Computed values

Within r²SCAN, the (100) surface of Zn2MgSSe2 [Imm2] (9.9 Å film) is found to have an ionization potential of 6.07 eV. Within r²SCAN, the (100) surface of Ba2SbSnP [P21/m] (7.4 Å film) is found to have an ionization potential of 2.94 eV. Within PBEsol, a slab model of the (110) surface of RaTe (about 13 Å thick) is found to have an ionization potential of 3.80 eV. The (001) surface of Sc2GeTe4 [P-1] (19.2 Å film) was studied in HSE06, where its ionization potential equals 5.25 eV. Within HSE03, a two-dimensional crystal of ZrHfS2Se2 [C2/m] (5 layers) is found to have an ionization potential of 6.35 eV. Within LDA, the (010) surface of InCuS2 [Pna21] (11.6 Å film) is found to have an ionization potential of 5.31 eV. As measured, InCuS2 (I-42d) has an ionisation energy of 5.05 eV. The (100) surface of BaMoO4 [P21/m] (13.8 Å film) was studied in HSE06, where its ionization potential equals 7.18 eV. Within r²SCAN+SOC, the (110) surface of BiCuSF2 [Cmcm] (7.3 Å film) is found to have an ionization potential of 5.80 eV. Within BEEF-vdW, the (010) surface of MgCdS2 [Pmc21] (21.1 Å film) is found to have an ionization potential of 6.62 eV. Within HISS, the (11-20) surface of trigonal ZrLi2F6 (7.5 Å film) is found to have an ionization potential of 10.05 eV. The (100) surface of Zn6S5Te [C2] (11.6 Å film) was studied in LDA, where its ionization potential equals 5.71 eV. Within r²SCAN, the (10-10) surface of Pb2MgS2Se [P-3m1] (14.0 Å film) is found to have an ionization potential of 4.83 eV. The (110) surface of TiSe [Pnma] (4.5 Å film) was studied in PBEsol, where its ionization potential equals 4.09 eV. Within r²SCAN, the (010) surface of TiLi2O3 [C2/c] (4.3 Å film) is found to have an ionization potential of 6.32 eV. Within r²SCAN+rVV10+SOC, the (110) surface of CsSnS3 [P-1] (14.4 Å film) is found to have an ionization potential of 5.42 eV. The (11-20) surface of PbSnO3 [R-3] (5.5 Å film) was studied in LDA, where its ionization potential equals 6.45 eV. The (010) surface of SnZnO3 [Pnc2] (11.7 Å film) was studied in r²SCAN, where its ionization potential equals 6.11 eV. Within optPBE-vdW, a slab model of the (11-20) surface of Zn3MgTe4 (about 11 Å thick) is found to have an ionization potential of 5.53 eV. Within HISS, the (10-10) surface of SnPbS2 [P-3m1] (4.7 Å film) is found to have an ionization potential of 5.25 eV. The (10-10) surface of ZnCaO2 [P3121] (6.3 Å film) was studied in HISS, where its ionization potential equals 6.17 eV. Within r²SCAN+rVV10, the (11-20) surface of MnYCsBr6 [P312] (14.0 Å film) is found to have an ionization potential of 6.62 eV. Within BEEF-vdW, the (100) surface of CeYbSe3 [Cmcm] (8.0 Å film) (remark: 4f levels left out) is found to have an ionization potential of 5.36 eV. Within LDA, the (10-10) surface of Cs2SnCl6 [P-3m1] (6.2 Å film) is found to have an ionization potential of 6.22 eV. Within LDA, a (110) film of InMnI3 (about 8 Å thick (on the ordered crystal's own axes), with Cl for the outermost I) is found to have an ionization potential of 5.76 eV. Within HISS, the (10-10) surface of InCsBr3 [R-3] (4.7 Å film) is found to have an ionization potential of 5.99 eV. A two-dimensional crystal of CoI3 [C2/m] (2 layers) was studied in HSE06, where its ionization potential equals 6.03 eV. The (100) surface of AlGaNAs [Pmn21] (3.5 Å film) was studied in PBEsol, where its ionization potential equals 5.55 eV. The (110) surface of Co2V2O7 [C2/m] (9.8 Å film) was studied in HSEsol, where its ionization potential equals 7.77 eV. The (11-20) surface of SnLiBr3 [R3c] (3.6 Å film) was studied in r²SCAN, where its ionization potential equals 6.71 eV. The (100) surface of Zn3Cd3S4Se2 [C2] (18.1 Å film) was studied in rev-vdW-DF2, where its ionization potential equals 6.00 eV. Within r²SCAN, the (100) surface of FrNa2P [Pmmn] (9.9 Å film) is found to have an ionization potential of 2.76 eV. A sheet of BiAsSe3 [R3m] (1 layer) was studied in HISS, where its ionization potential equals 6.35 eV.